At the PBEsol ΔSCF on r2SCAN+rVV10 geometries level, a Se atom (in HSe; bonded to H, and to Ge of the surface) of reacted H2Se (split into HSe (on Ge) and H (on Ge)) on bare Ge(100) p(2×2) surface with tilted dimers (coverage 0.78 per nm²) (remark: its lab check passed, but had no case like this; its calibration, in a metal, may not carry over; other products may be lower) shows a Se 3d5/2 binding energy (referenced to the vacuum level of the adsorbate-free surface, calibrated to one measured line) of 58.80 eV.